Computed values

compound, symmetry, case, theory, V_Mg formation energy (RPA-corrected) [eV]
MgO2, Pa-3, neutral Mg vacancy, r2SCAN with the RPA's correction, 9.17